First-principles data

[HSE06 hybrid DFT] VAsBr, sheet: largest local magnetic moment (spin contribution) = 1.204 μB
[DFT (PBEsol)] KLaTi2O6 (potassium lanthanum titanium oxide) [P4/mmm, No. 123]: crystallographic density Dx = 5.208 g/cm3, mean distance to the closest neighbouring atom = 2.092 Å, lattice parameter along the a axis = 3.887 Å, c = 7.804 Å, mean interatomic distance between titanium and its 6 nearest neighbouring atoms = 1.954 Å
[DFT (PBE)] PdPtAs4 (palladium platinum arsenide) [P-1, No. 2], (1+1) SL: aggregate shear-wave velocity VS = 2.309 km/s, ΘD (elastic) = 278.6 K
[DFT (PBE)] tetragonal BaO2: elastic modulus C33 = 107.4 GPa, elastic modulus C44 = 28.60 GPa, Poisson's ratio (Voigt–Reuss–Hill average) = 0.280, speed of sound (longitudinal, polycrystalline) = 4.539 km/s, aggregate shear-wave velocity VS = 2.509 km/s, ΘD (elastic) = 323.8 K
[DFT-LDA] In4N2SbAs [Pmm2, No. 25], (1+1) SL: density of states within about 0.4 eV of the Fermi energy = 0.279 states/eV per atom
[DFT (PBE)] PdBrCl [Cc, No. 9], (1+1) SL: electron effective mass = 0.68 m0
[SevenNet-0+D3(BJ) (machine-learned potential)] LiCuTa2O6 (lithium copper tantalum oxide) [R-3, No. 148], (2+2) SL: V/N = 10.9 Å^3/atom
[r²SCAN+rVV10] Bi2Se3 (bismuth selenide), ultrathin sheet (remark: doubtful: it includes the strain energy of another functional's geometry): enthalpy of formation = -0.39 eV per atom